Ti6O (No. 163), under biaxial strain of +2% in the (0001) plane by HSE06 hybrid DFT -> calculated energy gap 0.00 eV
BaReF6 (No. 148) by r2SCAN meta-GGA (remark: doubtful) -> conduction-band effective mass 3.28 m0
Mo4Ru6CoNi (No. 8), [001] axis strained uniaxially by +0.75% by r2SCAN meta-GGA -> length of lattice vector a 26.09 Å, b 2.712 Å, unit-cell parameter c 4.746 Å, ρ 11.14 g/cc, ⟨dNN⟩ 2.617 Å, shortest Ru–neighbor distance in the first coordination shell 2.538 Å
Hg2SnS2Te (No. 156) by DFT (PBEsol) -> volume 23.4 Å³/atom
Ta2Ru4NiRh (No. 123) by r2SCAN meta-GGA -> heat of formation -0.32 eV/atom
corundum-type diindium trioxide (No. 167), [1-100] axis strained uniaxially by -1.5% by DSH -> calculated direct gap Eg,dir 3.540 eV; vs experiment: unstrained In2O3 (bixbyite, Ia-3): optical gap = 3.71 eV
Sc4BSb2 (No. 139) by SCAN+rVV10 -> heat of formation -0.83 eV/atom
Ru7Si2O12 (C2/c), on the lattice of Fe7Si2O12 by HISS -> magnetic moment 0.19 μ_B/atom
PbSn2Se3 (No. 71) by DFT (PBEsol) -> volume 27.0 Å³/atom
Ti4W5 (No. 164), under biaxial strain of +1% in the (10-10) plane by PET-OMAD-S (machine-learned potential) -> volume 15.7 Å³/atom
Ag2PdO2 (No. 71) by HSE06 hybrid DFT -> calculated energy gap 1.13 eV
C2H6Hg (P21/c) by r2SCAN+D3(BJ) -> volume 10.5 Å³/atom